Calculated properties

* InOsO4 (space group P21/c): HSE06 mean altermagnetic splitting in HSE06 0.071 eV
* Sr3VO6 (space group Cmc21): a test of r²SCAN's magnetic order (no splitting calculated) (remark: not an altermagnet) mean altermagnetic splitting in HSE06 0.000 eV
* TiTcO4 (space group P-421m): a test of r²SCAN+U's magnetic order (no splitting calculated) (remark: not an altermagnet) mean altermagnetic splitting in HSE06 0.000 eV
* BaMn2Sb2 (space group I4/mmm): a test of r²SCAN's magnetic order (no splitting calculated) mean altermagnetic splitting in HSE06 0.000 eV
* Ge2MoO6 (space group C2/c): a test of r²SCAN+U's magnetic order (no splitting calculated) (remark: not an altermagnet) mean altermagnetic splitting in HSE06 0.000 eV
* Rb2PdCr2Te2Se2 (space group Fmm2): HSE06 mean altermagnetic splitting in HSE06 0.109 eV
* CuFeVO5 (space group Pnnm): a test of r²SCAN's magnetic order (no splitting calculated) (remark: not an altermagnet) mean altermagnetic splitting in HSE06 0.000 eV
* Pd2VF7 (space group P42/mnm): HSE06 mean altermagnetic splitting in HSE06 0.025 eV
* V3O4 (space group P2): a test of r²SCAN+U's magnetic order (no splitting calculated) (remark: not an altermagnet) mean altermagnetic splitting in HSE06 0.000 eV
* TiRuO4 (space group I41/a): HSE06 mean altermagnetic splitting in HSE06 0.119 eV
* CuO (space group P21/c): HSE06 mean altermagnetic splitting in HSE06 0.022 eV
* Cu3InO6 (space group Cmmm): a test of r²SCAN+U's magnetic order (no splitting calculated) (remark: not an altermagnet, but too close in energy to one to be ranked) mean altermagnetic splitting in HSE06 0.000 eV